Calculated properties

low-density a-InGaZnO4 model with ρ = 4.75 g·cm⁻³, In atom (neighbours O at 2.05, 2.10, 2.26 and 2.40 Å; H at 1.76 Å; nearest metal Zn at 3.13 Å; 1.76 Å from the defect) at interstitial H (charge -1; as H on metal; nearest metals In at 1.8 Å, Ga at 2.7 Å, Zn at 2.8 Å, Ga at 3.1 Å and In at 3.3 Å) by HSE06 on r²SCAN geometries (remark: such values missed their lab check, which had only other elements; a learned potential made the glass; usually not the lowest form at this charge) -> quadrupole coupling C_Q of ¹¹⁵In -389 MHz, field-gradient asymmetry η 0.77